Computed values

Al2Cl4Li2SSe (space group P2/c)
functional: HSE06
theoretical least direct gap: 5.51 eV